The reaction Ru(tmm)(CO)3 → Ru(tmm)(CO)2* + CO (Ru(tmm)(CO)3 = tricarbonyl(trimethylenemethane)ruthenium) on surface-chlorinated (-111)-oriented monoclinic HfO2 carrying 2.3 terminally bound and 6.9 bridge-bonded Cl per nm² (in-plane cell area 1.31 nm², pressure of the gas 10 Pa) was studied in transition-state theory on r2SCAN+rVV10 (remark: this method missed its lab check on sticking probabilities; includes the strain of a crowded layer), where its Arrhenius activation energy referenced to the adsorbed state at 250 °C equals 1.88 eV, its log10 A (s⁻¹), reaction from the adsorbed state, 250 °C equals 14.1, its log10[k(250 °C)/s⁻¹] for the adsorbed precursor state reacting equals -4.0, its log10 kr (reverse reaction, kr in s⁻¹) at 250 °C equals 7.8 and its log10 of the fraction of impinging molecules that react at 250 °C equals -17.1.
Within transition-state theory on optB88-vdW//r2SCAN+rVV10, the reaction CHO2* + H2 → HCOOH + H* at a full inhibitor layer of HCOOH (bound by HCOOH → CHO2* + ½ H2; 5.6 per nm²) on clean TiN(100) (in-plane cell area 1.78 nm², pressure of the gas 10 Pa) (remark: r2SCAN+rVV10 missed its lab check on layers' densities and losses; a higher saddle may lie on the way) is found to have an Arrhenius activation energy referenced to the adsorbed state at 250 °C of 2.05 eV, a log10[k(250 °C)/s⁻¹] for the adsorbed precursor state reacting of -9.3, a log10 kr (reverse reaction, kr in s⁻¹) at 250 °C of 10.4 and a log10 of the fraction of impinging molecules that react at 250 °C of -25.2.
Within transition-state theory on r2SCAN+rVV10, the reaction [C8H17O3P]H* + HfCl4 → [C8H17O3P]HfCl3* + HCl at a full inhibitor layer of octylphosphonic acid (bound by OctPO3H2 + OH* → PC8H18O3* + H2O; 4.1 per nm²) on a-SiO2 (4.1 OH/nm²) (in-plane cell area 1.45 nm², pressure of the gas 10 Pa) (remark: not checked against measurements; a higher saddle may lie on the way; from a constrained structure, not a true saddle; one patch of a glass that a learned potential made; the slab has a lower form; the top may be a constrained point on the way into the layer; with estimated vibrations) is found to have an Arrhenius activation energy referenced to the adsorbed state at 250 °C of 0.55 eV, a log10 A (s⁻¹), reaction from the adsorbed state, 250 °C of 12.1, a log10[k(250 °C)/s⁻¹] for the adsorbed precursor state reacting of 6.8 and a log10 of the fraction of impinging molecules that react at 250 °C of -6.1.